At the HSE06 level, the Cl–Ge complex (Cl_{O}–Ge_{Zr}) in monoclinic ZrO2 (charge 0, spin 1/2, on the O site with 3 Zr at a mean 2.09 Å, about C1 symmetry, nucleus: O with 3 Zr at 2.13 to 2.28 Å and 1 Ge at 2.16 Å, 2.16 Å from the atom with the most spin) (remark: this charge is never the stable one) shows a ¹⁷O Fermi contact term of -104 MHz, an anisotropic part b of the ¹⁷O hyperfine interaction (A∥ = a_iso + 2b) of -15.1 MHz, a ¹⁷O quadrupole coupling constant of -2.10 MHz, an EFG asymmetry (Vxx − Vyy)/Vzz of 0.40, a site spin magnetisation (Voronoi-cell integration) of 0.106 electrons and a PAW-sphere s spin population of the atom of 0.012 electrons.
According to r2SCAN on HSE06 geometries, the Si–Zn complex (Si_{Ga}–Zn_{Ga}) in beta-Ga2O3 (C2/m) (charge +1, spin 1/2, on the Ga site with 4 O at a mean 1.84 Å and the Ga site with 4 O at a mean 1.84 Å, about C1 symmetry, nucleus: O with 2 Ga at 1.91 to 2.03 Å and 1 Zn at 2.02 Å, with the most spin) (remark: in a test radical the isotropic part was over 25% off the all-electron value) has a ¹⁷O Fermi contact term of -96.4 MHz and an anisotropic part b of the ¹⁷O hyperfine interaction (A∥ = a_iso + 2b) of -98.6 MHz.
According to r2SCAN on HSE06 geometries, the Cl–La complex (Cl_{O}–La_{Al}) in alpha-Al2O3 (R-3c) (charge 0, spin 1/2, about C1 symmetry, nucleus: O with 3 Al at 1.82 to 1.86 Å and 1 La at 2.17 Å, 2.17 Å from the atom with the most spin) (remark: this charge is never the stable one; in a test radical the isotropic part was over 25% off the all-electron value) has a ¹⁷O Fermi contact term of -74.3 MHz and an anisotropic part b of the ¹⁷O hyperfine interaction (A∥ = a_iso + 2b) of -5.30 MHz.
At the r2SCAN on HSE06 geometries level, the N–N complex (N_{O}–N_{O}) in zircon-type ZrSiO4 (charge +1, spin 1/2, about C1 symmetry, nucleus: O with 1 Si at 1.61 Å and 2 Zr at 2.15 to 2.31 Å, 2.83 Å from the atom with the most spin) (remark: a lower, rearranged state exists; in a test radical the isotropic part was over 25% off the all-electron value) shows a ¹⁷O Fermi contact term of -4.47 MHz and an anisotropic part b of the ¹⁷O hyperfine interaction (A∥ = a_iso + 2b) of -3.30 MHz.
At the DD-PBE0 on HSE06 geometries level, the Ta–H complex (Ta_{Hf}–H_{i}) in monoclinic HfO2 (P2_1/c) (charge +1, spin 1/2, about C1 symmetry, nucleus: O with 1 Ta at 2.09 Å and 3 Hf at 2.15 to 2.26 Å, 2.09 Å from the atom with the most spin) (remark: this charge is never the stable one) shows a ¹⁷O Fermi contact term of -0.44 MHz, an anisotropic part b of the ¹⁷O hyperfine interaction (A∥ = a_iso + 2b) of -7.25 MHz, a ¹⁷O quadrupole coupling constant of -1.26 MHz and a site spin magnetisation (Voronoi-cell integration) of 0.061 electrons.
At the HSE06 level, the Hf–vacancy complex (Hf_{Ge}–V_{Ge}) in alpha-quartz GeO2 (charge -1, spin 1/2, about C1 symmetry, nucleus: O with 1 O at 1.31 Å and 1 Hf at 2.57 Å, part of the defect and with the most spin) shows a ¹⁷O Fermi contact term of -52.0 MHz, an anisotropic part b of the ¹⁷O hyperfine interaction (A∥ = a_iso + 2b) of -114 MHz, a ¹⁷O quadrupole coupling constant of 17.7 MHz, an EFG asymmetry (Vxx − Vyy)/Vzz of 0.67, a site spin magnetisation (Voronoi-cell integration) of 0.658 electrons and a PAW-sphere s spin population of the atom of 0.011 electrons.
At the PBEsol on HSE06 geometries level, the C–Si complex (C_{O}–Si_{Hf}) in HfZrO4 (Pc) (polar orthorhombic phase, Hf and Zr in alternate (001) planes, charge +1, spin 1/2, on the O site with 2 Hf and 1 Zr at a mean 2.11 Å, about C1 symmetry, nucleus: O with 1 Si at 1.66 Å and 2 Zr at 2.10 to 2.20 Å, 2.76 Å from the atom with the most spin) shows a ¹⁷O Fermi contact term of -11.1 MHz, an anisotropic part b of the ¹⁷O hyperfine interaction (A∥ = a_iso + 2b) of -4.47 MHz, a ¹⁷O quadrupole coupling constant of -2.04 MHz and a site spin magnetisation (Voronoi-cell integration) of 0.031 electrons.
According to DD-PBE0 on HSE06 geometries, Ge on Si's site next to interstitial Na in α-quartz SiO2 (P3221) (charge 0, spin 1/2, about C1 symmetry, nucleus: O with 1 Si at 1.60 Å, 1 Ge at 1.91 Å and 1 Na at 2.41 Å, 1.91 Å from the atom with the most spin) (remark: this charge is never the stable one) has a ¹⁷O Fermi contact term of -133 MHz, an anisotropic part b of the ¹⁷O hyperfine interaction (A∥ = a_iso + 2b) of -28.5 MHz, a ¹⁷O quadrupole coupling constant of 4.19 MHz and a site spin magnetisation (Voronoi-cell integration) of 0.173 electrons.
At the PBEsol on HSE06 geometries level, Co on Y's site in cubic Y2O3 (Ia-3) (charge +2, spin 3, on the Y site with 6 O at a mean 2.28 Å, about C1 symmetry, nucleus: O with 1 Co at 1.85 Å and 3 Y at 2.41 to 2.48 Å, 1.85 Å from the atom with the most spin) (remark: a lower, rearranged state exists) shows a ¹⁷O Fermi contact term of -10.8 MHz, an anisotropic part b of the ¹⁷O hyperfine interaction (A∥ = a_iso + 2b) of -1.96 MHz, a ¹⁷O quadrupole coupling constant of -2.26 MHz and a site spin magnetisation (Voronoi-cell integration) of 0.412 electrons.
According to r2SCAN on HSE06 geometries, Al on In's site next to Zn on In's site in bixbyite In2O3 (Ia-3) (charge 0, spin 1/2, on the In site with 6 O at a mean 2.18 Å and the In site with 6 O at a mean 2.19 Å, about C1 symmetry, nucleus: O with 1 Al at 1.99 Å and 2 In at 2.24 to 2.35 Å, with the most spin) (remark: a lower, rearranged state exists; in a test radical the isotropic part was over 25% off the all-electron value) has a ¹⁷O Fermi contact term of -88.7 MHz and an anisotropic part b of the ¹⁷O hyperfine interaction (A∥ = a_iso + 2b) of -107 MHz.
At the DD-PBE0 on HSE06 geometries level, Al on Mg's site next to Sc on Mg's site in MgO (Fm-3m) (charge +1, spin 1/2, about C2v symmetry, nucleus: O with 6 Mg at 2.08 to 2.13 Å, 3.62 Å from the atom with the most spin, mean of 4 alike) shows a ¹⁷O Fermi contact term of -4.28 MHz, an anisotropic part b of the ¹⁷O hyperfine interaction (A∥ = a_iso + 2b) of -0.42 MHz, a ¹⁷O quadrupole coupling constant of -0.30 MHz and a site spin magnetisation (Voronoi-cell integration) of 0.003 electrons.
According to HSE06, Ag on Zn's site next to Li on Zn's site in wurtzite ZnO (P63mc) (charge 0, spin 1, about Cs symmetry, nucleus: O with 3 Zn at 1.95 to 1.99 Å and 1 Ag at 2.12 Å, 2.12 Å from the atom with the most spin, mean of 2 alike) has a ¹⁷O Fermi contact term of -11.1 MHz, an anisotropic part b of the ¹⁷O hyperfine interaction (A∥ = a_iso + 2b) of -11.5 MHz, a ¹⁷O quadrupole coupling constant of -2.15 MHz, an EFG asymmetry (Vxx − Vyy)/Vzz of 0.32, a site spin magnetisation (Voronoi-cell integration) of 0.170 electrons and a PAW-sphere s spin population of the atom of 0.004 electrons.